Calculated properties

1. Ca2PtSi (#160), Ir atom occupying a Pt lattice site, 1 in 7: PBEsol density of states within about 0.4 eV of the Fermi energy 0.690 states/eV per atom